Computed values

H-terminated Si(110) (one H per top Si atom) with 4.8 H per nm² replaced by Br, 1.25 nm² cell / r2SCAN+rVV10 (remark: from a provisional projection) / average ICOHP of the Br-Si bonds for added Br coordinated to 1 Si -6.10 eV / avg. Br-Si bond order from ICOBI, added Br on 1 Si 0.90